DFT results

At the HSE06 level, a cobalt-for-titanium substitution (CoTi) in rutile titanium dioxide (net spin 2 μB at charge +1 and 1 μB at charge 0) (remark: one charge is never the lowest (negative U); the same atoms are lower as another defect; depends on the cell's size) shows a mass-weighted atomic displacement between the relaxed +1 and 0 charge states of 4.70 amu^½ Å and a largest atomic displacement between the +1 and 0 charge states of 0.26 angstrom.
At the HSE06 level, an iron interstitial (Feᵢ) in alpha-alumina [R-3c, #167] (net spin 1 μB at charge +3 and 0 μB at charge +2) (remark: the spin is unsure) shows a mass-weighted atomic displacement between the relaxed +3 and +2 charge states of 1.04 amu^½ Å and a largest atomic displacement between the +3 and +2 charge states of 0.07 angstrom.
At the HSE06 level, a carbon–lithium defect pair (C_O–Liᵢ) in low quartz (silica) (net spin 2 μB at charge +1 and 1 μB at charge 0, in a metastable form at charge 0) (remark: the pair isn't bound at some charges) shows a mass-weighted atomic displacement between the relaxed +1 and 0 charge states of 1.87 amu^½ Å and a largest atomic displacement between the +1 and 0 charge states of 0.24 angstrom.
At the r²SCAN level, an yttrium–hydrogen defect pair (Y_Zr–Hᵢ) in HZO (HfZrO₄) [Pc, #7] (net spin 1 μB at charge -1 and 0 μB at charge -2, in a metastable form at charge -1) (remark: one charge is never the lowest (negative U)) shows a mass-weighted atomic displacement between the relaxed -1 and -2 charge states of 5.14 amu^½ Å and a largest atomic displacement between the -1 and -2 charge states of 0.57 angstrom.